AuCaPdSr (space group Amm2)
functional: r2SCAN
field gradient Vzz (Sr): -0.72 ×10²¹ V/m²
field gradient's asymmetry (Sr): 0.84
quadrupole coupling size (Sr): 5.31 MHz
highest NQR line (Sr): 0.832 MHz
field gradient Vzz (Ca): -0.78 ×10²¹ V/m²
field gradient's asymmetry (Ca): 0.53

CoHPSr (space group P4/nmm)
functional: r2SCAN
field gradient Vzz (Sr): -1.42 ×10²¹ V/m²
field gradient's asymmetry (Sr): 0.00
quadrupole coupling size (Sr): 10.5 MHz
highest NQR line (Sr): 1.75 MHz
field gradient Vzz (Co): -2.86 ×10²¹ V/m²
field gradient's asymmetry (Co): 0.00